Calculated properties

[r²SCAN+rVV10] C4H10DyN3O12 [P-1]: bulk/shear modulus ratio = 2.45, vl = 3.80 km/s, transverse sound velocity = 1.95 km/s, Debye velocity = 2.19 km/s, ΘD = 309 K, minimum lattice thermal conductivity κ_min = 0.96 W m⁻¹ K⁻¹
[r²SCAN+U] CaCo3(P2O7)2 [P21/c]: bulk/shear modulus ratio = 1.99, vl = 6.72 km/s, transverse sound velocity = 3.69 km/s, Debye velocity = 4.11 km/s, ΘD = 546 K, minimum lattice thermal conductivity κ_min = 1.6 W m⁻¹ K⁻¹
[DFT-r2SCAN] Sc4GaC2Sb [P-6m2] (remark: metallic, and in good metals electrons carry most of the heat): bulk/shear modulus ratio = 1.51, vl = 6.38 km/s, transverse sound velocity = 3.79 km/s, Debye velocity = 4.19 km/s, ΘD = 480 K, minimum lattice thermal conductivity κ_min = 1.1 W m⁻¹ K⁻¹
[r²SCAN+rVV10] C8H4Br2O2 [No. 15]: bulk/shear modulus ratio = 2.48, vl = 2.92 km/s, transverse sound velocity = 1.49 km/s, Debye velocity = 1.67 km/s, ΘD = 214 K, minimum lattice thermal conductivity κ_min = 0.60 W m⁻¹ K⁻¹